First-principles data

Crystal & Theory & Remark & Result \\
\hline
Fm-3m YSe(100) on F-43m GaP(100) & r2SCAN+rVV10 & this method failed a lab check: work of separation & work of separation W$_{sep}$ 1.27 J/m2 \\
TiO$_2$(100) (P4$_2$/mnm) covered by SiC(110) (F$\bar{4}$3m), coincidence cell 3 & r2SCAN+rVV10 & - & work of separation W$_{sep}$ 1.78 J/m2; shortest interatomic distance across the interface 1.45 Å; interface dipole Δ -0.409 eV \\
PbTe(100) (Fm$\bar{3}$m) covered by TiO$_2$(100) (P4$_2$/mnm) & r2SCAN+rVV10 & - & work of separation W$_{sep}$ 0.444 J/m2; shortest interatomic distance across the interface 2.61 Å; interface dipole Δ 0.398 eV \\
Fm-3m Xe(100) on Imma SiB3(010), fit 4 & r2SCAN+rVV10 & - & work of separation W$_{sep}$ 0.162 J/m2; shortest interatomic distance across the interface 3.14 Å; interface dipole Δ -0.992 eV \\
Pm-3m RbCaF3(100) on Fd-3m Ge(100) & r2SCAN+rVV10 & - & work of separation W$_{sep}$ 0.405 J/m2; shortest interatomic distance across the interface 1.99 Å; interface dipole Δ -1.97 eV \\
K$_2$PtS$_2$(011) (Immm) covered by ZnSe(110) (F$\bar{4}$3m), coincidence cell 2 & r2SCAN+rVV10 & - & work of separation W$_{sep}$ 0.308 J/m2; shortest interatomic distance across the interface 2.38 Å; interface dipole Δ 1.27 eV \\
Hf$_3$AlN(001) (Cmcm) covered by Ta(110) (Im$\bar{3}$m) & r2SCAN+rVV10 & - & work of separation W$_{sep}$ 3.84 J/m2; shortest interatomic distance across the interface 2.62 Å; work function of Ta minus that of Hf$_3$AlN 0.965 eV \\
CsN$_3$(112) (I4/mcm) covered by Gd$_2$O$_3$(110) (Ia$\bar{3}$) & r2SCAN+rVV10 & - & work of separation W$_{sep}$ 0.680 J/m2; shortest interatomic distance across the interface 2.50 Å; interface dipole Δ 0.889 eV \\
Fm-3m Li2S(110) on Fd-3m Ge(110), fit 2 & r2SCAN+rVV10 & - & work of separation W$_{sep}$ 1.07 J/m2; shortest interatomic distance across the interface 2.49 Å; interface dipole Δ -1.78 eV \\
Pm-3m NdB6(111) on Fm-3m LaSe(100) & r2SCAN+rVV10 & - & work of separation W$_{sep}$ 1.18 J/m2; shortest interatomic distance across the interface 2.64 Å; work function of NdB$_6$ minus that of LaSe 1.74 eV \\
HfTe$_2$(0001) (P$\bar{3}$m1) covered by TaIr$_3$(111) (Pm$\bar{3}$m) & r2SCAN+rVV10 & - & work of separation W$_{sep}$ 1.09 J/m2; shortest interatomic distance across the interface 2.67 Å; work function of TaIr$_3$ minus that of HfTe$_2$ 0.677 eV \\
Fm-3m LaMg3(110) on P-6m2 InSe(0001), fit 2 & r2SCAN+rVV10 & this method failed a lab check: work of separation & work of separation W$_{sep}$ 1.24 J/m2 \\
GaN(10$\bar{1}$0) (P6$_3$mc) covered by TaB(010) (Cmcm) & r2SCAN+rVV10 & this method failed a lab check: work of separation & work of separation W$_{sep}$ 3.62 J/m2 \\
CuGaSe$_2$(110) (I$\bar{4}$2d) covered by CuInSe$_2$(110) (I$\bar{4}$2d) & r2SCAN+rVV10 & - & work of separation W$_{sep}$ 1.10 J/m2; shortest interatomic distance across the interface 2.38 Å; interface dipole Δ 0.0122 eV \\
CdSe(10$\bar{1}$0) (P6$_3$mc) covered by Ta$_2$Se(001) (P4/nmm) & r2SCAN+rVV10 & this method failed a lab check: work of separation & work of separation W$_{sep}$ 0.318 J/m2 \\
CaF$_2$(110) (Fm$\bar{3}$m) covered by Y$_2$MoO$_6$(010) (C2/c), coincidence cell 2 & r2SCAN+rVV10 & - & work of separation W$_{sep}$ 1.04 J/m2; shortest interatomic distance across the interface 2.17 Å; interface dipole Δ 2.04 eV \\